Calculated properties

With r2SCAN meta-GGA, we obtain for Si substituting for S (site 2 of 2) in Sc2S3 (Fddd) (1 in 24) a total spin moment ms of the cell of 2 μ_B and a largest local spin magnetic moment μ_spin of 0.773 μ_B.
With PET-OMAD-S (machine-learned potential), we obtain for tetragonal Nb4RhPt3 (P4/mmm, tetragonal) an average volume per atom of 15.7 A^3/atom.
Calculations on tetragonal FrInO2 (I-42d, tetragonal) with DFT (PBEsol) yield a lowest optical phonon frequency at Γ (imaginary shown as negative) of 57.14 cm^-1, a mean electronic dielectric constant ε∞ of 4.197 and a zero-frequency electronic refractive index (directional average) of 2.049.
With r2SCAN meta-GGA, we obtain for a neutral native phosphorus interstitial (P(i)) in trigonal GaAl2N2P (P3m1, trigonal) (24-atom cell) a mean density of states in a window of roughly ±0.4 eV centred on EF of 0.072 states/eV per atom.
Calculations on tetragonal CsTl2NbTe4 (I-42m, tetragonal) with SevenNet-l3i5 (machine-learned potential) yield an average volume per atom of 43.1 A^3/atom.
Calculations on a 2D slab of monoclinic ordered Hf0.25Zr0.75S2 (P2/m, monoclinic) (2 layers) with MACE-MPA-0+D3(BJ) (machine-learned potential) yield a cleaving energy of 0.41 J/m^2.
With DFT-LDA, we obtain for antimony on the tellurium site (Sb(Te)) (site 1 of 2) in monoclinic ordered PbSe0.625Te0.375 (C2/m, monoclinic) (1 in 9) (remark: doubtful: it includes the strain energy of another functional's geometry) a substitution energy of 1.40 eV.
With HISS, we obtain for AlGeTe3 (P-31m) a calculated electronic band gap of 1.93 eV.
With TASK, we obtain for the (100) surface of KCdAs (P4/nmm) (4.5 Å film) a VBM depth below vacuum of 1.83 eV.
Calculations on tetragonal Ni4Cu5 (I4/mmm, tetragonal) with DFT (PBEsol) yield a mean density of states in a window of roughly ±0.4 eV centred on EF of 1.206 states/eV per atom, a spin polarisation in the vicinity of the Fermi level of -9.78 % and a largest local spin magnetic moment μ_spin of 0.113 μ_B.
With WC, we obtain for a film, in (11-20) orientation, of Sc4Pt2CuZn (about 9 Å thick ({110} on the underlying cubic axes), with Au for the outermost Cu) an electron work function of 3.15 eV.
Calculations on pyrite-type PdN2 with DFT (PBEsol) yield a cell parameter a of 4.848 Å, a calculated density of 7.836 g/cm³, an average nearest-neighbor distance of 1.569 Å and a shortest interatomic distance d_min of 1.295 Å.
With r2SCAN meta-GGA, we obtain for a (100)-oriented surface of tetragonal Ag4Al5 (I4/mmm, tetragonal) (12.8 Å film) an electron work function of 4.21 eV.
With HSE06 hybrid DFT, we obtain for a neutral manganese antisite on the lithium site (Mn(Li)) in triclinic LiMnPO5 (P-1, triclinic) (32-atom cell) a mean radial displacement of the defect's first coordination shell (positive outward) of 0.016 Å and a maximum change in position of a host atom of 0.209 Å.
Calculations on a neutral copper vacancy (V(Cu)) in tetragonal TaIr2Cu (I4/mmm, tetragonal) (32-atom cell) with r2SCAN meta-GGA yield a mean radial displacement of the defect's first coordination shell (positive outward) of -0.019 Å and a maximum change in position of a host atom of 0.038 Å.
With HSE06 hybrid DFT, we obtain for orthorhombic Mg2CdY3Cu3 (Amm2, orthorhombic) a calculated electronic band gap of 0.00 eV.
With r2SCAN meta-GGA, we obtain for SrO3 (Aea2) a ΔEf of -1.56 eV per atom.
Calculations on hexagonal CmCl3 (P63/m, hexagonal) with DD-r2SCANH yield a largest local spin magnetic moment μ_spin of 6.590 μ_B.
With HISS+SOC, we obtain for the (11-20) surface of Cd2Zn2Se3Te (R3m) (10.5 Å film) a calculated electronic band gap of 2.26 eV.
With r2SCAN meta-GGA, we obtain for neutral carbon in an interstitial position (C(i)) in tetragonal Ta3Ge2 (P4/mbm, tetragonal) (30-atom cell) a maximum change in position of a host atom of 0.320 Å.
Calculations on a (001) film of TaMo (about 11 Å thick ({110} on the underlying cubic axes), with Ti for the outermost Ta) with DFT (PBEsol) yield a mean density of states in a window of roughly ±0.2 eV centred on EF of 1.103 states/eV per atom.
With HISS, we obtain for rhombohedral Au3Sn3Bi (R-3, rhombohedral) a calculated electronic band gap of 0.00 eV.
With DFT (PBEsol), we obtain for tetragonal Sc2NiAg (P4/mmm, tetragonal) an average volume per atom of 17.3 A^3/atom.
Calculations on nickel on the cobalt site (Ni(Co)) in monoclinic AgCoF4 (P2/m, monoclinic) (1 in 4) with HSE06 hybrid DFT (remark: doubtful: it includes the strain energy of another functional's geometry) yield a substitution energy of 1.26 eV.
With PET-OMat-S (machine-learned potential), we obtain for a (110)-oriented surface of cubic Ir2ZnAl (Fm-3m, cubic) (10.6 Å film) a surface energy γ of 1.92 J/m^2.
With HSE06+D3(BJ), we obtain for Se5S3 (P1) a calculated electronic band gap of 1.15 eV.
With r2SCAN meta-GGA, we obtain for a neutral zinc antisite on the magnesium site (Zn(Mg)) in tetragonal SrMgPt2Zn (I-4m2, tetragonal) (25-atom cell, from the pure elements) a defect formation energy of 0.34 eV.
With DFT (PBEsol), we obtain for a (010)-oriented surface of orthorhombic GdRu2B2 (Fddd, orthorhombic) (8.9 Å film) a total magnetic moment per atom of 1.40 μ_B/atom.
Calculations on orthorhombic ordered PbS0.75Se0.25 (Cmmm, orthorhombic) with HSE06 hybrid DFT yield a calculated width of the largest electronic gap close to EF of 0.780 eV and a calculated highest occupied to lowest unoccupied eigenvalue gap of 0.780 eV.
With r2SCAN meta-GGA, we obtain for Li3Lu3SeS5 (Cm) a ΔEf of -2.08 eV per atom.
Calculations on rhombohedral Ta3W3Al2 (R32, rhombohedral) with PET-OMAD-S (machine-learned potential) yield a ΔEf of -0.10 eV per atom.
With r2SCAN meta-GGA, we obtain for a neutral zinc antisite on the cobalt site (Zn(Co)) in cubic RhCoZnAl (F-43m, cubic) (32-atom cell, from the pure elements) a defect formation energy of -0.02 eV.